We ran r²SCAN, quasi-harmonic to first order on Sr₃Ga₃N₅ (P1̄) and found that its direction-averaged linear expansion coefficient αL(300 K) computed with the r2SCAN functional is 8.4 ppm/K, its mean αL (r²SCAN, 300–1000 K) is 9.7 ppm/K, its r2SCAN Grüneisen parameter γ at room temperature is 1.15 and its thermal pressure coefficient αK_T at room temperature calculated with r²SCAN is 2.51 MPa/K.
We ran r²SCAN, quasi-harmonic to first order on LuTiTaO₆ (Pna2₁) and found that its direction-averaged linear expansion coefficient αL(300 K) computed with the r2SCAN functional is 6.9 ppm/K, its mean αL (r²SCAN, 300–1000 K) is 8.2 ppm/K, its r2SCAN Grüneisen parameter γ at room temperature is 1.48 and its thermal pressure coefficient αK_T at room temperature calculated with r²SCAN is 4.06 MPa/K.